Calculated properties

Crystal, System, Functional, Remark, Result
reaction Ni(Me-amd)* → Ni* + Me-amd* on Si-terminated NiSi2(111) precovered with 5.2 Cl per nm², "1.15 nm² cell, Me-amd: N,N'-dimethylacetamidinate", RPBE//rev-vdW-DF2, -, activation barrier from the adsorbed reactant 1.70 eV; reverse activation barrier from the separately adsorbed products 1.76 eV
reaction Ir(CH2CHCHCH2)(Cp)* → Ir(cyclo[CCHCHCHCH])(CH2CHCHCH2)* + H* on Ir(111) precovered with 5.6 CO per nm², 1.61 nm² cell, optB88-vdW//rev-vdW-DF2, "the same calculation in rev-vdW-DF2 missed its lab check on clean surfaces' barriers; the barrier may be too low, as DFT didn't follow the whole path", "activation barrier from the adsorbed reactant 0.35 eV; energy of the transition state less that on the clean surface, both relative to the gas -0.33 eV"
the reaction CH3CH2I* → C2H5* + I* on Ru(0001) precovered with 1.3 PhEt per nm², "1.59 nm² cell, PhEt: ethylbenzene", r2SCAN+rVV10//rev-vdW-DF2, the same calculation in rev-vdW-DF2 missed its lab check on clean surfaces' barriers, activation barrier from the adsorbed reactant 0.39 eV; reverse activation barrier from the separately adsorbed products 2.08 eV
*SiBr2N(CH3)2 → *SiBrN(CH3)2 + *Br on Mo5Si3(110) (Si-terminated), -, optB88-vdW//rev-vdW-DF2, the same calculation in rev-vdW-DF2 missed its lab check, activation barrier from the adsorbed reactant 0.31 eV
the reaction CH3C(CH2)CH3* → CH3C(CH2)CH2* + H* on Al-terminated Ni2Al3(10-11), -, RPBE//rev-vdW-DF2, -, activation barrier from the adsorbed reactant 1.24 eV; energy of the transition state relative to the gas-phase reactant 0.60 eV
Cl elimination from adsorbed SiCl4 to adsorbed SiCl3 on Si-terminated PtSi(011) (lattice axes b < a < c) carrying 5.1 F/nm², 1.58 nm² cell, r2SCAN+rVV10//rev-vdW-DF2, "the same calculation in rev-vdW-DF2 missed its lab check on clean surfaces' barriers; the surface itself rearranges; the layer rearranges into a higher form than its reference, and a lower one may exist", "activation barrier from the adsorbed reactant 2.13 eV; energy of the transition state relative to the gas-phase reactant 1.68 eV; energy of the transition state less that on the clean surface, both relative to the gas 1.57 eV"
SiH2I2* dissociation to SiHI2* + H* on the (112) face of Si-terminated tetragonal MoSi2 carrying 1.8 C6H6 per nm², 1.65 nm² cell, rev-vdW-DF2, this method missed its lab check on clean surfaces' barriers, activation barrier from the adsorbed reactant 0.32 eV; energy of the transition state relative to the gas-phase reactant -0.38 eV
"H-transfer step from adsorbed CHCHCCH(O)CH2CH2CCH to the Rh(100) surface, CHCHCCH(O)CH2CH2CCH* → CHCHCCH(O)CH2CH2CC* + H*", -, r2SCAN+rVV10//rev-vdW-DF2, the same calculation in rev-vdW-DF2 missed its lab check, activation barrier from the adsorbed reactant 0.68 eV
[CH3][N]1[Si]2[N]([CH3])[C]12[CH3](ads) → cyclo[C(CH3)N(CH3)SiN(CH3)](ads) on Ni(111), -, rev-vdW-DF2, this method missed its lab check; an earlier saddle may be higher; further bonds break past the saddle, activation barrier from the adsorbed reactant 0.82 eV
reaction Al(CH3CH(CH2)CH3)(N(CH3)2)* → Al(N(CH3)2)* + CH3CH(CH2)CH3* on Al-terminated D023-ZrAl3(110), -, RPBE//rev-vdW-DF2, -, activation barrier from the adsorbed reactant 0.86 eV
reaction CH2NCCH* → CHCN* + CH2* on Al/Cu-terminated η2-CuAl(001) (axes b < c < a), -, RPBE//rev-vdW-DF2, -, activation barrier from the adsorbed reactant 1.25 eV; energy of the transition state relative to the gas-phase reactant -1.34 eV
"Mo(NH3)P(PF3)_ads → MoP(PF3)_ads + NH3_ads on Mo2N(001) (β phase, Mo/N surface termination)", -, rev-vdW-DF2, this method missed its lab check, activation barrier from the adsorbed reactant 0.71 eV
reaction TiCpCl* → Ti(Cp)* + Cl* on Si/Ti-terminated C54-TiSi2(131) (axes a < b < c), -, rev-vdW-DF2, this method missed its lab check, activation barrier from the adsorbed reactant 1.14 eV
Mo–(CH3)3CN bond scission step Mo((CH3)3CN)2(N(CH3)2)2* → Mo((CH3)3CN)(N(CH3)2)2* + (CH3)3CN* on an Mo(110) surface carrying 24.0 B atoms nm⁻², 1.75 nm² cell, r2SCAN+rVV10//rev-vdW-DF2, the same calculation in rev-vdW-DF2 missed its lab check on clean surfaces' barriers; the saddle has no imaginary mode on a rigid slab; the surface itself rearranges; the search may have missed a lower arrangement of the layer; DFT didn't follow the whole path, activation barrier from the adsorbed reactant 1.36 eV
reaction CoCp2* → Co(Cp)* + (Cp)* on Co/Si-terminated CoSi(100) precovered with 10.2 H per nm², 1.56 nm² cell, r2SCAN+rVV10//rev-vdW-DF2, "the same calculation in rev-vdW-DF2 missed its lab check on clean surfaces' barriers; the energy of spin polarization is rev-vdW-DF2's; includes a transfer of charge that depends on the cell, and is probably overstated; a lower path may have been missed; DFT didn't follow the whole path; the slab's lower magnetic state isn't used; may be off by tenths of an eV, from the treatment of spin", activation barrier from the adsorbed reactant 1.58 eV
*CH3CHCHC(CH3)O → *CH3CCHC(CH3)O + *H on NiAl(100) (Al-terminated), -, RPBE//rev-vdW-DF2, -, activation barrier from the adsorbed reactant 1.13 eV; energy of the transition state relative to the gas-phase reactant -0.97 eV
"H-transfer step from adsorbed CH2C(O)CHC(O)O to the Pt(111) surface, CH2C(O)CHC(O)O* → CHC(O)CHC(O)O* + H*", -, r2SCAN+rVV10//rev-vdW-DF2, the same calculation in rev-vdW-DF2 missed its lab check, activation barrier from the adsorbed reactant 0.92 eV
the reaction CH3NCH2CH(CH3)O* → CH3CHCH2NCH3* + O* on Al/Cu-terminated θ-CuAl2(101), -, r2SCAN+rVV10//rev-vdW-DF2, the same calculation in rev-vdW-DF2 missed its lab check, activation barrier from the adsorbed reactant 0.90 eV
reaction Co(EtCp)2* → Co(cyclo[C(CHCH3)CHCHCHCH])(EtCp)* + H* on Si-terminated CoSi2(111) precovered with 4.7 I per nm², 1.49 nm² cell, RPBE//rev-vdW-DF2, "includes a transfer of charge that depends on the cell, and is probably overstated", activation barrier from the adsorbed reactant 1.43 eV
dissociation of adsorbed Co(CO)4 into adsorbed Co(CO)3 and CO on the Al/Co-terminated CoAl(110) surface bearing 2.2 CH3CH(CH2)CH3 per nm², 0.91 nm² cell, rev-vdW-DF2, this method missed its lab check on clean surfaces' barriers; it may split as it lands, activation barrier from the adsorbed reactant 0.04 eV
decomposition of surface-bound SiHF2 to surface-bound SiHF and F on Si-terminated ZrSi2(021) (c < a < b), -, optB88-vdW//rev-vdW-DF2, the same calculation in rev-vdW-DF2 missed its lab check, activation barrier from the adsorbed reactant 1.00 eV
surface reaction SiH2Cl2_ad → SiHCl2_ad + H_ad on Si-terminated WSi2(112) (tetragonal phase) in the presence of 14.5 coadsorbed O per nm², 1.24 nm² cell, optB88-vdW//rev-vdW-DF2, "the same calculation in rev-vdW-DF2 missed its lab check on clean surfaces' barriers; the surface itself rearranges; it may split as it lands; the layer has a lower arrangement that the search missed; the barrier may be too high, as the path starts above the reactants' lowest state; the layer rearranges into a higher form than its reference, and a lower one may exist; may include a further rebuilding of the surface", activation barrier from the adsorbed reactant 2.71 eV
reaction HF* → F* + H* on Ru/Si-terminated CsCl-type RuSi(110) precovered with 10.3 F per nm², 0.97 nm² cell, rev-vdW-DF2, "this method missed its lab check on clean surfaces' barriers; the surface itself rearranges; the layer rearranges into a lower form than its reference; the layer has a lower arrangement that the search missed; the barrier may be too high, as the path starts above the reactants' lowest state; counts from the reactant's rearranged layer; the top may be too high, as its layer is in a higher form than the reactant's; the search may have missed a lower arrangement of the layer; may include a further rebuilding of the surface; the layer is metastable; a lower path, on which other bonds change too, may exist", activation barrier from the adsorbed reactant 1.83 eV
reaction ScCp2Cl* → ScCp2* + Cl* on Al/Sc-terminated Al3Sc(111) precovered with 3.4 CH3CH(CH2)CH3 per nm², 2.03 nm² cell, RPBE//rev-vdW-DF2, "the barrier may be too high, as the path starts above the reactants' lowest state; the reactant is unbound in this method, so this means little", activation barrier from the adsorbed reactant 2.08 eV